Crystal & Space group & Case & Theory & Remark & Formation energy E$_f$ [eV] \\
\hline
Mn (elemental manganese) & P6$_3$/mmc, no. 194 & neutral single vacancy (site 2 of 2), pure-element reservoirs, 36-atom supercell & r²SCAN+rVV10 & - & 2.76 \\
K2Na2SSe & P4mm & neutral K interstitial, 24-atom cell, from the pure elements & N12 & doubtful: it includes the strain energy of another functional's geometry & 2.16 \\
PtZrHfTe$_6$ & P3m1, no. 156 & neutral vacancy on the Te sublattice (site 3 of 6), pure-element reservoirs, 36-atom supercell & rVV10 & - & 3.21 \\
AuAg3 & C2/m & neutral Ag vacancy (next to 9 Ag and 3 Au), 36-atom cell, Ag-rich & r²SCAN+SOC & doubtful: it includes the strain energy of another functional's geometry & 0.79 \\
Ni3Cu3S8 & R-3m & neutral Ni vacancy, 28-atom cell, from the pure elements & DFT-LDA & doubtful: it includes the strain energy of another functional's geometry & 3.08 \\
HgZnSe2 & P1 & neutral Zn-on-Hg antisite (site 1 of 2), 32-atom cell, from the pure elements & DFT-LDA & doubtful: it includes the strain energy of another functional's geometry & -0.67 \\
Ta3Nb2TiC6 & P1 & neutral Ta vacancy (site 3 of 3), 24-atom cell, from the pure elements & r²SCAN+D3(BJ)-ATM & doubtful: it includes the strain energy of another functional's geometry & 5.59 \\
Ba2AgZn3In4 & P-4m2 & neutral Ba-on-In antisite (site 2 of 3), 30-atom cell, from the pure elements & HSE & doubtful: it includes the strain energy of another functional's geometry & 1.06 \\